When the recoil ejection of F from the surface of fluorinated α-Al2O3(0001), with 15.3 bridging F per nm², then modified (O replaced by 2 F: 0.7 per nm²) (kick along the outward normal to the F atom, which has 1 F-Al bond to the surface and is outermost, 1.37 nm² cell at 0 K) is calculated with r2SCAN+rVV10 on r2SCAN geometries (remark: not checked against measurements), the ΔE for removal of neutral F to infinity (all atoms frozen) is 7.06 eV.
We ran harmonic transition-state theory on r2SCAN+rVV10//rev-vdW-DF2 on the reaction RhCp(CO)2* → RhCp(CO)* + CO* on Rh(211) precovered with 7.9 O per nm² (1.78 nm² of surface per periodic cell) (remark: the same calculation in rev-vdW-DF2 missed its lab check on clean surfaces' barriers; the barrier may be too high, as the path starts above the reactants' lowest state; the layer rearranges into a higher form than its reference, and a lower one may exist; the slab's lower magnetic state isn't used; may be too fast, as any rise to the separated fragments isn't counted) and found that its log10 of the reactive uptake coefficient at 300 °C, excluding site blocking by the layer is 0.0.
When the gas-phase dissociative ionization e⁻ + AsCl2(OiPr) → AsCl(OiPr)⁺ + Cl + 2 e⁻ is calculated with PBE0-D3(BJ)//ωB97X-D3(BJ) (remark: not checked against measurements), the reaction threshold energy from thermochemistry at 0 K is 10.94 eV.
We ran r2SCAN on r2SCAN+rVV10 geometries on a C atom (in CO; bonded to O, and to Ir of the surface) of reacted Co(CO)3(NO) (split into C2CoNO3 (on Ir) and CO (on Ir)) on uncovered (111) face of iridium (adsorbed at a surface density of 0.98 × 10¹⁴ per cm²) (remark: other products may be lower) and found that its ground-state q_Bader(C) is 1.01 e, its Bader atomic charge q(C) in the core-hole final state, hole charge counted is 0.31 e and its increase in the adsorbate's Bader electron population with the core hole (an overestimate of the charge transfer) is 1.11.
When a free-standing (111) film of 10 cation layers cut from polar orthorhombic (Pca21) ZrO2 (polar axis c, bare) is calculated with LDA on r2SCAN+rVV10 geometries (remark: not checked against measurements; it may have no barrier to the lower form; only metastable), the vacuum level offset ΔE_vac (positive polar face minus negative polar face) is -3.02 eV.
When gaseous Ga(O2CH)2 (name: bis(formato)gallium) is calculated with G0W0@ωB97X-D3(BJ)//ωB97X-D3(BJ) (remark: not checked against measurements), the binding energy of occupied level 1, counted from the highest, with levels of like energy grouped is 8.7 eV, the binding energy of occupied level 2, counted from the highest, with levels of like energy grouped is 11.6 eV, the binding energy of occupied level 3, counted from the highest, with levels of like energy grouped is 11.9 eV, the binding energy of occupied level 4, counted from the highest, with levels of like energy grouped is 12.0 eV, the binding energy of occupied level 5, counted from the highest, with levels of like energy grouped is 12.3 eV and the binding energy of occupied level 6, counted from the highest, with levels of like energy grouped is 12.7 eV.
When the complex formed by a Zn atom occupying an Al lattice site and an O atom occupying a N lattice site in wurtzite aluminum nitride (charge +1, spin 1/2, about Cs symmetry, nucleus: N with 4 Al at 1.89 Å, 2.95 Å from the atom with the most spin, mean of 2 alike) is calculated with HSE, the p-projected spin magnetization within the atom's PAW sphere is 0.033 electrons.
When an In atom (bonded to 5 O; to 6 O without the defect; 2.54 Å from the defect) at an O vacancy (charge 0; the missing O was bonded to 3 In and 1 Zn; nearest metals In at 1.9 Å, Zn at 2.3 Å, In at 2.4 Å, In at 2.5 Å and Zn at 2.8 Å) in amorphous In-Ga-Zn oxide (In:Ga:Zn = 2:1:3) is calculated with HSE06 on r2SCAN geometries (remark: such values missed their lab check, which had only other elements; a learned potential made the glass; it may ionize in a larger cell), the ¹¹⁵In quadrupole coupling C_Q (eQV_zz/h) is 252 MHz.
When an O atom (bonded to 1 Ga and 2 Zn at 1.83 to 2.01 Å) in amorphous Ga-Zn-O with Ga:Zn = 1:2 (quenched, defect-free, sample ID 6) is calculated with HSE06 on r2SCAN geometries (remark: such values missed their lab check; a learned potential made the glass), the ¹⁷O quadrupolar coupling constant C_Q is 4.13 MHz.
When Mg substituting for Si at the (113) twin boundary in C54 TiSi2 (2.79 solute atoms per nm², with a the shortest axis and c the longest) is calculated with r2SCAN + Landauer transport (remark: this method missed its lab check on pure metals' clean boundaries; may not be converged), the RA_doped − RA_clean is 0.24 fΩ m², the resistance–area product (RA) is 1.91 fΩ m², the R̄ is 53.5 % and the Landauer conductance per unit cross-sectional area is 0.2792 ×10¹⁵ S/m².
When an O atom (bonded to 3 Zn; to 1 Ga and 3 Zn without the defect; 1.99 Å from the defect) at an O vacancy (charge +2; the missing O was bonded to 1 Ga and 2 Zn; nearest metals Zn at 1.8 Å, Zn at 1.8 Å, Ga at 2.9 Å, Zn at 3.1 Å and Zn at 3.5 Å) in amorphous Ga-Zn-O with Ga:Zn = 1:5 is calculated with r²SCAN (remark: not checked against measurements; a learned potential made the glass; without the cell's charged background, about 0.2 eV higher per unit of positive charge; with the core hole its sign may differ), the O 1s binding energy shift in the initial-state approximation, relative to the O mean in the pristine film is 0.23 eV and the initial-state contribution to the O 1s binding energy shift, referenced to the same atom with no defect present is -0.02 eV.
We ran r2SCAN+rVV10//rev-vdW-DF2 on scission of surface-bound CH2C(O)CHCO into surface-bound CH2C(CH)O and CO on Pt(111) (remark: the same calculation in rev-vdW-DF2 missed its lab check) and found that its transition-state energy relative to the adsorbed reactant is 1.04 eV.
We ran HSE on an N vacancy near the interface of SiO2 deposited on the polar faces of Al0.25Ga0.75N (cation-polar (0001) Al0.25Ga0.75N/SiO2 interface #1, site 1.3 Å into Al0.25Ga0.75N) (remark: one site in one model; shallow levels aren't counted; the defect moves or rebonds away from this site) and found that its preferred charge state in the p-type limit (Fermi level at the Al0.25Ga0.75N VBM) is 3 e.
When the transition state of the gas-phase protolysis Mo(CH2CHCH2)4 + CH3OH → Mo(CH2CHCH2)3(CH3O) + CH3CHCH2 (singlet path) is calculated with ωB97X-D3(BJ), the r_Mo–C (breaking bond) is 2.58 Å, the Mayer bond order of the breaking Mo–C bond is 0.73, the r_H–O (breaking bond) is 1.25 Å, the Mayer bond order of the breaking H–O bond is 0.37, the distance between the Mo and O atoms of the bond being made is 2.18 Å and the forming-bond Mo-O Mayer BO is 0.39.
We ran DD-PBE0 on HSE06 geometries on the complex formed by a F interstitial and an As atom occupying a N lattice site in α-gallium nitride (charge 0, spin 1/2, about Cs symmetry, nucleus: Ga with 3 N at 1.93 to 1.94 Å and 1 As at 2.30 Å, 2.3 Å from the atom with the most spin, mean of 2 alike) (remark: this charge is never the stable one; the isotropic part lacks core polarization) and found that its gallium-69 contact hyperfine constant is -13.6 MHz and its anisotropic part (A∥ − a_iso)/2 of the ⁶⁹Ga hyperfine interaction is 2.25 MHz.
We ran B2GP-PLYP-D3(BJ)//ωB97X-D3(BJ) on gaseous WCl5(OSiMe3) (name: pentachloro(trimethylsiloxo)tungsten) (remark: not checked against measurements) and found that its IE_v is 10.35 eV, its vertical first electron affinity is 3.27 eV, its adiabatic electron affinity is 3.56 eV and its VDE (anion) is 3.72 eV.